| Compound | Symmetry | System | Method | Remark | Result | observed |
|---|---|---|---|---|---|---|
| tetragonal Sr2Pt4Ga3Sn | P-4m2 | neutral interstitial Sn, 30-atom cell, from the pure elements | PBEsol | doubtful: a label or description may not fit the structure that was computed | formation energy E_f 1.5 eV | - |
| monoclinic ZrTiTe3 | P21/m | (010) surface plane, 9.5 Å film | PBEsol | - | surface energy σ 0.7 J/m² | - |
| A15 Nb3Sn | Pm-3n | Zr substituting for Nb, 1 in 24 | r²SCAN+SOC | doubtful: it includes the strain energy of another functional's geometry | ΔE_sub 0.0 eV | - |
| cubic TiVWMn | F-43m | Mn-site Li, 1 in 8 | PBEsol | - | ΔE_sub 2.3 eV | - |
| HfZrMoRh | P4mm | neutral Mo vacancy, 32-atom cell | PBEsol | - | average DOS within approximately ±0.4 eV of the Fermi level 0.863 states/eV per atom | - |
| hexagonal Al3As2Sb | P63mc | - | PBEsol | - | lowest optical phonon frequency at Γ (imaginary shown as negative) 34.68 cm-1 | - |
| cubic Rb3OI | Pm-3m | I-site S, 1 in 8 | MACE-MPA-0 (machine-learned potential) | - | ΔE_sub 0.4 eV | - |
| cubic Pt3Au | Pm-3m | Au-site Co, 1 in 8 | r²SCAN | - | length of lattice vector a 3.971 Å; mean distance between the dopant and its 12 nearest neighbours 2.750 Å; relative change in mean atomic volume -1.063 % | - |
| rhombohedral Pt3GaO8 | R-3m | Ga-site Si, 1 in 4 | r²SCAN+D3(BJ) | - | average DOS within approximately ±0.4 eV of the Fermi level 0.528 states/eV per atom | - |
| rhombohedral zinc metastannate | R32 | neutral H at an interstitial site, 40-atom cell, from the pure elements | r²SCAN | - | formation energy E_f 1.3 eV | - |
| orthorhombic tantalum pentoxide | Cmmm | Ta-site Mo, 8.33% Mo | r²SCAN | - | length of lattice vector a 3.850 Å; unit-cell parameter b 12.99 Å; unit cell dimension c 3.855 Å; mean distance between the dopant and its 6 nearest neighbours 1.973 Å; relative change in mean atomic volume -0.063 % | - |
| Hf2ZrTiO2 | C2/m | - | PBEsol | - | average DOS within approximately ±0.4 eV of the Fermi level 0.365 states/eV per atom; ΔH_mix relative to HfTiO (P2/m) and HfZrO (P2/m) 28.52 meV per atom | - |
| rhombohedral Na2PbMnCl6 | R3 | Cl-site S (site 1 of 2), 1 in 24 | r²SCAN+rVV10 | doubtful: it includes the strain energy of another functional's geometry | ΔE_sub 2.5 eV | - |
| ruthenium | - | Gd on a lattice site, 1 in 36 | MACE-MPA-0 (machine-learned potential) | - | ΔE_sub 1.7 eV | - |
| A15 Cr3Pt | Pm-3n | Mn substituting for Pt, 1 in 8 | LDA | - | average DOS within approximately ±0.4 eV of the Fermi level 1.350 states/eV per atom | - |
| CuInS2 | Pnma | (010) surface, 9.5 Å film | N12 | - | valence band maximum below the vacuum level 5.1 eV | CuInS2 (I-42d): ionisation energy 5.05 eV |
| A15 Cr3Rh | Pm-3n | - | r²SCAN | - | average DOS within approximately ±0.4 eV of the Fermi level 1.390 states/eV per atom | - |
| tetragonal Ta2Ru3Co3 | P-4m2 | Ta-site Zr (next to 8 Co and 4 Ru), 1 in 8 | r²SCAN | - | average DOS within approximately ±0.4 eV of the Fermi level 1.050 states/eV per atom | - |
| monoclinic Ba5Mg | C2/m | - | PBEsol | - | average DOS within approximately ±0.2 eV of the Fermi level 1.507 states/eV per atom; arithmetic mean of the Voigt and Reuss shear moduli 6.85 GPa; modulus of elasticity (Hill average) 16.62 GPa; ν_VRH 0.213; longitudinal wave speed c_L in a polycrystal 2.216 km/s; polycrystalline shear wave velocity 1.339 km/s | - |
| trigonal Rh2Pd | P-3m1 | neutral Rh vacancy defect, 27-atom cell, Pd-rich | MACE-MPA-0 (machine-learned potential) | - | formation energy E_f 1.6 eV | - |
| BaSc2ZrO6 | Pmn21 | Pb substituting for Ba, 1 in 4 | M08-SO | - | calculated largest energy gap near the Fermi level 7.737 eV; calculated E_gap (HOMO-LUMO) 7.737 eV | - |
| triclinic K2FeCuC6N6 | P-1 | neutral K vacancy defect, 32-atom cell | rev-vdW-DF2+U | - | net spin magnetisation per cell 3.001 Bohr magnetons; maximum local spin moment 1.040 Bohr magnetons | - |
| NbRhAl2 | - | (110) film, about 8 Å thick (on the ordered crystal's own axes), with Cu for the outermost Al | HISS | - | work function φ 4.2 eV | - |
| Nb2CoRuAl | C2/c | - | PET-OMat-S (machine-learned potential) | - | bulk modulus B_0 186 GPa | - |